Simulation summary

1. β-Ga2O3 (C2/m), pair made of F substituting for O and Mg substituting for Ga, charge +1, spin 1/2, on the O site with 3 Ga at a mean 1.91 Å and the Ga site with 6 O at a mean 2.00 Å, about C1 symmetry, nucleus: Ga with 6 O at 1.93 to 2.11 Å, 2.11 Å from the atom with the most spin: r²SCAN on HSE06 geometries (remark: the isotropic part lacks core polarization; in a test radical the isotropic part was over 25% off the all-electron value) Fermi contact term for ⁶⁹Ga -40.2 MHz, ⁶⁹Ga anisotropic hyperfine parameter b (A∥ = a + 2b) -0.64 MHz
2. amorphous In-Ga mixed oxide with a molar In-to-Ga ratio of 1:2, O atom (bonded to 3 In and 1 Ga at 1.99 to 2.20 Å), sample 4, generated by quenching, no defect introduced: HSE06 on r²SCAN geometries (remark: such values missed their lab check; a learned potential made the glass) electric quadrupole coupling constant C_Q of the O-17 nucleus -1.52 MHz